Calculated properties

Crystal & Symmetry & Functional & Remark & Cell parameter a [Å] & Lattice constant b [Å] & Unit-cell parameter c [Å] & Unit cell parameter beta [degrees] \\
\hline
Ag7P3PbS12 & P2_1/c, #14 & revTPSS & it relaxed far from the starting structure & 10.674 & 9.731 & 21.423 & 118.31 \\